Simulation summary

r²SCAN gives a tetragonal ZrGe2O6(101) slab [P4_2/mnm] a surface energy γ of 0.59 J/m^2. r²SCAN gives a triclinic Rh7AlBa8F40(1-10) slab [P-1] a surface energy γ of 0.21 J/m^2. r²SCAN gives a triclinic CoFe9Mn3(001) slab [P1] a surface energy γ of 2.50 J/m^2. r²SCAN predicts that a hollandite titanium(IV) oxide(120) slab [I4/m] has a surface energy γ of 0.53 J/m^2. In the lab, TiO2 (rutile, P42/mnm) shows a mean surface energy of 2.2 J/m² (anhydrous surface). r2SCAN+rVV10 predicts that a monoclinic In3AsTe3(310) slab [Cm] has a surface energy γ of 0.53 J/m^2. r²SCAN predicts that an orthorhombic AgNiLa(010) slab [Cmcm] (NSP calculation) has a surface energy γ of 0.97 J/m^2. r²SCAN gives a hexagonal Rh6HfSiP3(10-11) slab [P-6] a surface energy γ of 1.73 J/m^2. r²SCAN predicts that an orthorhombic Cu2GeTe2Se(101) slab [Imm2] has a surface energy γ of 0.31 J/m^2.